Computed values

| Compound | Space group | Theory | Reflectance at 450 nm [%] | Reflectance at 550 nm [%] | Reflectance at 633 nm [%] | Reflectance at 650 nm [%] |
|---|---|---|---|---|---|---|
| cubic lanthanum rhodium germanide La₃Rh₄Ge₄ | #217 | r²SCAN | 48 | 48 | 49 | 51 |
| monoclinic zirconium nickel silicide Zr₂Ni₆Si | #12 | r²SCAN | 51 | 53 | 60 | 60 |